DFT results

* bare cobalt(0001), bis(ethylcyclopentadienyl)ruthenium adsorbed on a full inhibitor layer of acetylacetone (enol) (bound by Hacac → C5H7O2* + ½ H2; 2.7 per nm²), less one molecule per cell,, 1.47 nm² surface unit cell: optB88-vdW//r2SCAN+rVV10 (remark: not checked against measurements) molecular adsorption energy (negative if bound) -1.15 eV
* Ge(100) (2×1) reconstructed surface with every dimer atom capped by one H, butanethiol adsorbed, 1.28 nm² surface unit cell: HSE06-D3(BJ)//r2SCAN+rVV10 (remark: not checked against measurements) molecular adsorption energy (negative if bound) -0.52 eV
* a-Si3N4 with an areal density of 4.3 per nm² for NH2 and 4.3 per nm² for NH, tricarbonyl(trimethylenemethane)ruthenium adsorbed on a full inhibitor layer of butanal (bound by butanal → C4H8O*; 0.9 per nm²), 1.16 nm² surface unit cell: ωB97M-V//r2SCAN+rVV10 (remark: not checked against measurements; one patch of a glass that a learned potential made; the slab has a lower form) molecular adsorption energy (negative if bound) -0.84 eV
* bare C54-TiSi2(001), butanal adsorbed, 1.57 nm² cell: r2SCAN+rVV10 (remark: not checked against measurements; the adsorbed molecule has a nearly broken bond; the slab has a lower form) molecular adsorption energy (negative if bound) -2.45 eV
* bare copper(111), tricarbonyl(trimethylenemethane)ruthenium adsorbed on a full inhibitor layer of 1-hexyne (bound by BuCCH → C6H9* + ½ H2; 6.1 per nm²), less one molecule per cell,, 1.48 nm² surface unit cell: rev-vdW-DF2//r2SCAN+rVV10 (remark: not checked against measurements) molecular adsorption energy (negative if bound) -0.41 eV
* amorphous SiO2 with 4.1 OH per nm², isopropoxodimethylaluminium adsorbed on a full inhibitor layer of acetic acid (bound by AcOH + OH* → C2H3O2* + H2O; 3.4 per nm²), 1.45 nm² cell: ωB97M-V//r2SCAN+rVV10 (remark: not checked against measurements; one patch of a glass that a learned potential made; the slab has a lower form) molecular adsorption energy (negative if bound) -1.46 eV
* a-Al2O3 with an OH site density of 7.2 sites/nm², dicarbonyl(methylcyclopentadienyl)(nitrosyl)molybdenum adsorbed on a full inhibitor layer of bis(dimethylamino)dimethylsilane (bound by SiMe2(NMe2)2 + H* → SiC4H12N* + C2H7N; 1.8 per nm²), 1.11 nm² surface unit cell: ωB97M-V//r2SCAN+rVV10 (remark: not checked against measurements; one patch of a glass that a learned potential made; the slab has a lower form) molecular adsorption energy (negative if bound) -0.71 eV
* hydroxylated monoclinic ZrO2(-111), with 4.5 bridging OH per nm², HfCl4 adsorbed on a full inhibitor layer of acetylacetone (enol) (bound by Hacac + OH* → C5H7O2* + H2O; 3.0 per nm²), 1.33 nm² cell: HSE06-D3(BJ)//r2SCAN+rVV10 (remark: not checked against measurements; the adsorbed precursor has a lower state, perhaps behind a barrier) molecular adsorption energy (negative if bound) -0.49 eV
* bare ruthenium(0001), acetylacetone (enol) adsorbed, 1.01 nm² surface unit cell: rev-vdW-DF2//r2SCAN+rVV10 (remark: this method missed its lab check on desorption) molecular adsorption energy (negative if bound) -1.67 eV
* pristine TiN(100), MoCl5 adsorbed on a full inhibitor layer of butanal (bound by butanal → C4H7O* + ½ H2; 5.6 per nm²), 1.78 nm² surface unit cell: rev-vdW-DF2//r2SCAN+rVV10 (remark: not checked against measurements; the adsorbed precursor is ionized, so this holds only at about one per cell) molecular adsorption energy (negative if bound) -1.06 eV
* adsorbate-free (010) face of NiSi (Miller indices referred to the Pnma cell with b shortest), HfCl4 adsorbed on a full inhibitor layer of butanethiol (bound by BuSH → C4H9S* + H*; 4.4 per nm²), less one molecule per cell,, 1.13 nm² surface unit cell: optB88-vdW//r2SCAN+rVV10 (remark: not checked against measurements; includes a rearrangement of the surface; the reference layer relaxed to a lower form; the slab has a lower form) molecular adsorption energy (negative if bound) -1.35 eV
* bare tungsten(110), WOCl4 adsorbed on a full inhibitor layer of butanethiol (bound by BuSH → C4H9* + S* + ½ H2; 2.7 per nm²), 1.48 nm² surface unit cell: rev-vdW-DF2//r2SCAN+rVV10 (remark: not checked against measurements; the adsorbed precursor is ionized, so this holds only at about one per cell) molecular adsorption energy (negative if bound) -1.36 eV